Simulation summary

| Compound | Symmetry | System | Method | Remark | Calculated band gap [eV] | experiment |
|---|---|---|---|---|---|---|
| FeB-type hafnium monosilicide | Pnma | - | revPBE | - | 0.00 | - |
| frohbergite (iron ditelluride) | - | - | DFT-LDA | doubtful: the gap is so narrow that the bands may be crossed or inverted | 0.03 | band gap 0.92 eV (thermal gap) |
| zinc-blende SiGe(1 1 0) surface | - | slab thickness 9.8 Å, H-passivated | PW91 | - | 1.12 | Si0.5Ge0.5 (alloy, amorphous): optical gap 1.45 eV (film, hydrogenated a-Si,Ge:H, about 50 at.% Ge, glow discharge, Tauc plot) |
| BiSbSTe2 | R3m | sheet, 1 layer | PBE+D3(BJ) | - | 0.84 | - |
| CdHgTe2(11-20) surface | P3m1 | 6.9 Å thick layer | GGA-PBEsol | - | 1.43 | - |
| Ge2N2O | Cmc21 | - | HSE06@PBE | - | 4.00 | - |
| pyrite-type ZnSe2 | Pa-3 | (110) surface, 4.4 Å film | PBE0@PBE | - | 2.71 | - |
| SnGeO4(0 1 0) surface | P21/c | 9.8 Å thick layer | HSE06@PBE | - | 2.78 | - |
| ZnHgSTe | R3m | - | r²SCANh | - | 0.62 | - |
| akimotoite (MgSiO3) | R-3 | - | HSE06@PBE | - | 8.30 | MgSiO3 (enstatite, Pbca): band gap 8.8 eV (300 K, normal-incidence specular reflectance) |
| cubic perovskite cesium magnesium fluoride | - | - | HSEsol | - | 8.98 | - |
| stibnite antimony trisulfide | - | - | HSE06@PBE | - | 1.83 | band gap 1.62 eV |
| V2NbTa2C5 | Immm | - | r2SCAN meta-GGA | - | 0.00 | - |
| Au2WS4 | P-42m | 2D sheet, 1-layer | PBE+D3(BJ) | - | 1.14 | - |
| CdI2-type MgI2 | P-3m1 | sheet, 1 layer | PW91 | - | 3.68 | - |
| HfTi2N3 | I4/mmm | - | r²SCAN+rVV10 | - | 0.00 | - |